Simulation summary

revPBE run on tetragonal hafnium zirconium oxide HfZr3O8 (P-4m2, no. 115) (remark: doubtful) finished: hole conductivity effective mass (directional harmonic mean) = 1.629 m0
PBE run on HfNb3C4 (P-43m) finished: volume = 15 Å³/atom
r2SCAN run on hexagonal niobium dicarbide (P6/mmm, no. 191), at the lattice parameters of NbB2 finished: density of states N(E) averaged over approximately E_F ± 0.2 eV = 0.501 states/eV per atom, Fermi velocity averaged over the Fermi surface = 7.769 10⁵ m/s
PBE run on tetragonal tungstia (P-421m, no. 113) finished: calculated density = 6.723 g/cm3, mean nearest-neighbour (NN) spacing = 1.797 angstrom, cell parameter a = 7.624 angstrom, unit-cell parameter c = 3.941 angstrom, minimum pair distance r_min around W sites = 1.771 angstrom; vs measured: WO3 (P21/c): density = 7.3 g/cm³